Computed values

[vdW-DF-cx] TiMo2Ir (space group F-43m) (remark: doubtful: it includes the strain energy of another functional's geometry): formation energy from the elements = -0.32 eV atom⁻¹
[PBEsol] ScBiV2O8 (space group I-4m2, No. 119): formation energy from the elements = -2.48 eV atom⁻¹
[r2SCAN] MgZrAg (space group P6_3/mmc, No. 194): formation energy from the elements = -0.07 eV atom⁻¹
[r2SCAN+SOC] YZrSb2 (space group R-3m, No. 166): formation energy from the elements = -1.06 eV atom⁻¹
[r2SCAN] MgCd3Se2Te2 (space group Cmm2): formation energy from the elements = -0.79 eV atom⁻¹
[SCAN+rVV10] TiAuZnIn (space group F-43m, No. 216): formation energy from the elements = -0.24 eV atom⁻¹
[mBEEF] CoAlSi (space group P2_1/m, No. 11): formation energy from the elements = -0.40 eV atom⁻¹
[PBEsol] MgRhPtAl (space group F-43m, No. 216): formation energy from the elements = -0.89 eV atom⁻¹